compound  symmetry  system  theory  remark  result
alpha-quartz SiO2  P3221  Sn on Si's site next to interstitial F, charge -1  r2SCAN meta-GGA  -  mean Bader charge on 2 O atoms at 3.1 Å from the defect centre -1.62 e; atoms-in-molecules (AIM) charge of one oxygen atom 3.2 Å from the defect's center -1.61 e; atoms-in-molecules (AIM) charge of one silicon atom 3.3 Å from the defect's center 3.24 e; atoms-in-molecules (AIM) charge of one oxygen atom 3.4 Å from the defect's center -1.61 e; atoms-in-molecules (AIM) charge of one oxygen atom 3.7 Å from the defect's center -1.61 e; atoms-in-molecules (AIM) charge of one silicon atom 4.1 Å from the defect's center 3.22 e
electron-induced dipolar dissociation (DD) of an isolated PdI molecule into Pd⁺ and I⁻  -  -  r2SCAN-D4//ωB97X-D3(BJ)  not checked against measurements  minimum energy thermochemically required for the reaction at 0 K 7.74 eV
amorphous InGaZnO4 of low density (5.24 g/cm³)  -  O atom (neighbours Zn at 1.90 Å (which has 4 O), In at 2.02 Å (4 O), In at 2.18 Å (6 O); 2.43 Å from the defect) at interstitial H (charge 0; as H on metal; nearest metals Zn at 1.8 Å, In at 2.4 Å, Zn at 2.6 Å, In at 2.7 Å and Zn at 2.8 Å)  LAK on r2SCAN geometries  a learned potential made the glass; the structure isn't a minimum in HSE06; this form is never the stable one in HSE06  s-projected atomic spin population (PAW sphere) 0.004 electrons; p-electron spin moment of the atom within its PAW sphere 0.160 electrons
vacant O site near the interface of the HfO2/SiO2 stack on the (110) face of Si  -  0.9 Å into the amorphous HfO2 from interface 2, the first interface of SiO2 with HfO2, at a site bonded to 3 Hf, Fermi level at the VBM of Si, against O2 molecules  HISS  one site in one model; not checked against measurements  E_form(q = +1) 5.95 eV; E_form(q = 0) 6.80 eV
an isolated pair of neutral Al and Hf atoms  -  lowest electronic state found, relative to the separate atoms  scalar-relativistic MP2  not checked against measurements  interaction energy at a separation of 0.25 Å 8873.4 eV; interaction energy at a separation of 0.3 Å 5617.1 eV; interaction energy at a separation of 0.35 Å 3733.7 eV; interaction energy at a separation of 0.4 Å 2589.3 eV; interaction energy at a separation of 0.45 Å 1848.6 eV; interaction energy at a separation of 0.6 Å 729.7 eV
Ru(0001) surface covered by disordered RuO2 with 3.8 OH/nm² (Ru native-oxide model)  -  full inhibitor layer of aniline (bound by aniline + OH* → C6H6N* + H2O), lateral cell area 1.57 nm², 3.8 molecules per square nanometre  RPBE//r2SCAN+rVV10  r2SCAN+rVV10 missed its lab check on layers' densities and losses; its electronic state is in doubt; one patch of a glass that a learned potential made; sensitive to the site  average energy change of the reaction per molecule 0.27 eV
bare W(110) vs. amorphous Si3N4, NH2 and NH densities 4.3 and 4.3 nm⁻²  -  initial uptake of methoxo(methyl)bis(methylcyclopentadienyl)hafnium after the inhibitor (dimethylamino)trimethylsilane (100 Pa; a layer with a one-molecule gap in each cell wherever it stays), precursor pressure of 10 Pa  transition-state theory on rev-vdW-DF2//r2SCAN+rVV10 (no better than guessing on published processes)  this method missed its lab check on sticking probabilities; first steps on ideal surfaces, not a film's selectivity; one patch of a glass that a learned potential made; the slab has a lower form; this approach missed its lab check on selectivity; uptake on W(110) is rough  log10 of the uptake rate ratio of W(110) to Si3N4 at 150 °C 10.1
gas-phase reaction RuF3 → RuF2 + F  -  -  ωB97M-V//PBE0-D3(BJ)  not checked against measurements; spin-orbit coupling is treated only roughly  ΔrH(298 K) 313.9 kJ/mol
CH3CH(CH3)NCH2* on Ni/Si-terminated NiSi(111)  -  -  RPBE//rev-vdW-DF2  the same calculation in rev-vdW-DF2 missed its lab check  chemisorption or physisorption energy (negative if bound) -1.28 eV; formation energy taking CH4(g), NH3(g) and H2(g) as reference states 3.46 eV
clean NiAl(110) surface  -  Si atom (bonded to H and Cl, and to 2 Ni of the surface) of intact adsorbed SiH3Cl, coverage 1.08 × 10¹⁴ cm⁻²  RPBE ΔSCF on r2SCAN+rVV10 geometries  not checked against measurements; partly dissociated, with a bond stretched by over 18%; at best metastable, as a reacted form is lower  Si 2p3/2 core-electron binding energy shift (ΔCEBE) relative to Si attached to 3 H and Cl in an isolated SiH3Cl molecule, once the adsorbate-free surface's work function is added -2.59 eV
Mo(PF3)6 adsorbed on Mo(110)  -  -  optB88-vdW//rev-vdW-DF2  the same calculation in rev-vdW-DF2 missed its lab check on binding energies  Gibbs free energy change on adsorption (harmonic) at 200 °C and 10 Pa 0.80 eV; Gibbs free energy change on adsorption (harmonic) at 300 °C and 10 Pa 1.09 eV; Gibbs free energy change on adsorption (harmonic) at 400 °C and 10 Pa 1.38 eV
gas-phase protolysis Ir(MeCp)(chd) + CH3OH → Ir(CH3O)(chd) + MeCpH  -  MeCpH: 1-methylcyclopentadiene, chd: 1,3-cyclohexadiene  r2SCAN-D4//ωB97X-D3(BJ)  the same calculation in ωB97M-V missed its lab check on activation energies; the saddle lies below the separated products  enthalpy barrier at 298 K with respect to the free reactants on the singlet potential energy surface 104.6 kJ/mol